ordered Sr₀.₂Ca₀.₈O (space group R3̄m), permittivity: HSE06
functional: an optimally tuned hybrid (PBE-based, from HSE06's permittivity, with a spin-orbit correction)
calculated E_g^dir − E_g (optimally tuned hybrid): 0.36 eV

SiO₂(0.4 nm)/HfO₂(2.5 nm)/NbN heterostructure whose capping and oxygen planes respectively contain 3 Sc and 3 N atoms
functional: VASP (PBE)
V_GS(th): 0.810 V
log10 of the gate leakage current density: -9.73 A/cm²
channel sheet charge density: 0.0141 10¹²/cm²
WF_eff: 5.01 eV

NV⁻ in diamond with back Si+Si+Si at (+2, +2, −2)% strain
functional: our DFT code (PBE, 216 sites)
zero-field splitting D: 1726 MHz
¹³C isotropic hyperfine constant a at the C1 site: 111 MHz
anisotropic component b of the hyperfine interaction with ¹³C at C1: 23.8 MHz

Cu₃Pd-covered copper (111) strained by +2% and held at 400 °C under 100 Pa
functional: RPBE
remark: counted from water less hydrogen
energy of adsorbed oxygen: 1.10 eV

CaTh4Co4 (space group Pmmn), (001) surface, no spin
functional: r2SCAN+rVV10
E_surf: 0.55 J/m^2

Rh₂CaB₂(110) surface (space group Fddd)
functional: r²SCAN
E_vac − E_F: 4.45 eV

LaFe2Ge2 (space group I4/mmm), (001) surface
functional: RPBE
energy of carbon adsorption with the revised Perdew–Burke–Ernzerhof (RPBE) functional: 2.96 eV
energy of oxygen adsorption with the revised Perdew–Burke–Ernzerhof (RPBE) functional: -0.74 eV
DFT-RPBE ΔΔE_ads(C − O): 3.70 eV

ZnNi₄Tb(111) surface (space group F4̄3m)
functional: PET-MAD, on a structure that it relaxed and DFT didn't
ΔE_ads of C* (MLFF energy, MLFF-optimised geometry): 1.71 eV
ΔE_ads of O* (MLFF energy, MLFF-optimised geometry): -0.98 eV
E_ads(C) − E_ads(O) (MLIP relaxation and energies): 2.69 eV

Pt₂NdSi₂ (space group P4/nmm)
functional: r²SCAN
volume per atom: 17.8 Å³ per atom

tungsten diarsenide(201̄) surface (space group C2/m)
functional: RPBE
energy of sulfur adsorption with the revised Perdew–Burke–Ernzerhof (RPBE) functional: -0.30 eV

H–Si(O)–CH₂–Si–F surface dimer
functional: GGA-PBE
strain plus steric repulsion energy: 1.10 eV per dimer
ionization energy (IE): 4.73 eV

YRbS₂ (space group P3̄m1)
functional: r2SCAN+rVV10
magnetic moment per atom: 0.00 Bohr magnetons per atom

ScNdTe₃ (space group Cmcm)
functional: LDA
volume per atom: 28.4 Å³ per atom

BeCsBN₂ (space group Cc)
functional: r2SCAN+rVV10
mass density: 4.22 g/cm3
cohesive energy: 5.17 eV atom⁻¹

Ge, doped with 10^19.91 cm⁻³ Ga, grown at 760 °C with 10^−1 bar of hydrogen, annealed at 300 °C
functional: HSE (25% exact exchange in Si, 33% in Ge)
acceptor energy level: 0.00983 eV

ordered IrGe₀.₅Si₀.₅(001) surface (space group P2₁/m)
functional: learned potential, on a structure that it relaxed and DFT didn't
ΔE_ads of C* (MLFF energy, MLFF-optimised geometry): 3.78 eV
E_ads(CH₃) from MLIP relaxation: 0.20 eV
ΔE_ads(C) − ΔE_ads(CH₃) (MLIP energies, MLIP-relaxed geometry): 3.57 eV

In₅Y₃ (space group Cmcm)
functional: GGA-PBE
volume per atom: 26.1 Å³ per atom

Σ3(112) grain boundary in niobium with two segregated carbon atoms
functional: VASP (PBEsol)
mean solute segregation energy: -0.412 eV per solute
embrittlement potency: -0.530 eV per solute

BiAg₂NaCl₆ (space group R3̄)
functional: r2SCAN+rVV10
mass density: 4.26 g/cm3
decomposition energy (negative if stable): 19 meV atom⁻¹
cohesive energy: 2.96 eV atom⁻¹

SnLi₆Ge₂O₉ (space group C2/m)
functional: r²SCAN
donor level depth E_C − E_D (hydrogenic model): 46.50 meV
donor Bohr radius: 10.5 Å
effective static dielectric constant seen by a point charge: 14.6

LiKS (space group P4/nmm), P_S defect
functional: the study of a defect (r2SCAN, against HSE06's band edges)
ΔH_f of the defect at E_F = E_VBM + E_g/2 in its most favorable growth limit: 0.98 eV

PdLi₂Cl₆ (space group R3̄)
functional: vdW-DF-cx
volume per atom: 21.1 Å³ per atom

MgO: MgO with 2 B and 1 C added, and 1 Mg removed, in charge state −2, structure 57a2b2
functional: our DFT code (PBEsol)
energy relative to the starting structure: -3.84 eV

SbB₃O₆ (space group C2)
functional: r²SCAN
volume per atom: 11.1 Å³ per atom